First-principles data

| formula | system | method | result |
|---|---|---|---|
| N<sub>2</sub>H<sub>4</sub>-adsorbed α-cristobalite SiO<sub>2</sub> (101) surface, 4.9 single silanol groups/nm² | associative (non-dissociative) adsorption at 0.61 nm⁻² | r²SCAN+rVV10 | closest H···N hydrogen-bonding contact, surface O-H as donor 1.72 Å; largest change in d(N–H) from the free to the adsorbed molecule 0.005 Å; largest change in N-N bond length on adsorption 0.001 Å |
| 2,2,6,6-tetramethyl-3,5-heptanedione (enol) adsorbed on β-Si3N4(0001) with 6.0 NH2 and 6.0 NH per nm² | associative (non-dissociative) adsorption at 0.67 nm⁻² | r²SCAN+rVV10 | closest H···O hydrogen-bonding contact, surface N-H as donor 2.23 Å |
| Ta(NtBu)(NEtMe)3 adsorbed on hydroxylated α-Al2O3(0001), with 15.3 bridging OH per nm² | associative (non-dissociative) adsorption at 0.73 nm⁻² | r²SCAN+rVV10 | closest H···N hydrogen-bonding contact, surface O-H as donor 2.33 Å; largest change in d(Ta–N) from the free to the adsorbed molecule 0.028 Å; largest change in d(C–H) from the free to the adsorbed molecule -0.010 Å |